| crystal | space group | system | theory | remark | result |
|---|---|---|---|---|---|
| extra F atom at the dangling bond of a C atom bound to three Si atoms in the vicinity of the Al₂O₃/4H-SiC(0001) interface | - | in the 4H-SiC, 1.0 Å away from interface 2 with Al₂O₃, C face (0001̄) | HISS | one site in one model; a lower structure may be missing; the passivant doesn't stay bonded at the defect; the defect moves or rebonds away from this site; its depth differs with its charge; the same calculation in HSE06 missed its lab check | trap energy ET − EV for the 0/-1 transition, with EV of 4H-SiC 1.10 eV |
| metal-insulator-metal stack (amorphous Al₂O₃, Mo(110) electrodes, O excess of 6.2 atoms/nm²) | - | added C atom (bonded to 5 Mo at 1.97 to 2.18 Å; in the electrode's outer plane) at interstitial C (in the electrode's outer plane) in a stack | r²SCAN ΔSCF | atoms' shifts narrowly missed their lab check; one small model of the interface; the stack has a lower, rebuilt form; includes a wider rearrangement of the stack; the oxide's binding energies are probably too high | Fermi-level-referenced C 1s binding energy (calibrated with one measured line) 282.63 eV |
| cubic yttrium sesquioxide | Ia3̄ | Hf_Y-N_O, most favourable atomic arrangement for each defect charge | HSE06 hybrid DFT | the supercell may bias an open shell's anisotropy; not checked against measurements | formation energy change ΔE_form at the VBM for defect charge +1 and a -1.5% hydrostatic change in cell volume -70 meV; formation energy change ΔE_form at the VBM for defect charge +1 and a +1.5% hydrostatic change in cell volume 68 meV; strain-induced change in formation energy of the defect in charge state +1 with the Fermi level at the valence band maximum, most favourable orientation, (001) biaxial strain of -2% -87 meV; strain-induced change in formation energy of the defect in charge state +1 with the Fermi level at the valence band maximum, most favourable orientation, (001) biaxial strain of +2% 140 meV; strain-induced shift in formation energy for the lowest-energy defect orientation, uniaxial stress along [110], -1% strain, q = +1, EF = E_VBM -31 meV; strain-induced shift in formation energy for the lowest-energy defect orientation, uniaxial stress along [110], +1% strain, q = +1, EF = E_VBM 8 meV |
| neutral aqueous hydrolysis of Si(OSiH₃)(OH)₂–OSiH₃ (a cluster mimicking SiO₂) at the Si–O bond | - | extra explicit H2O: 6, medium: pure water, mechanism: associative | ωB97M-V/SMD//B3LYP-D4 | this method missed its lab check; in ωB97M-V/SMD it lies below a neighboring minimum, so is no barrier from that side | relative Gibbs energy of TS1 (Si-O bond forming and H transfer, 25 °C, separated reactants taken as zero) 73.4 kJ mol⁻¹; free energy of the third transition state (Si-O bond breaking) with respect to the isolated reactants at 25 °C 69.1 kJ mol⁻¹ |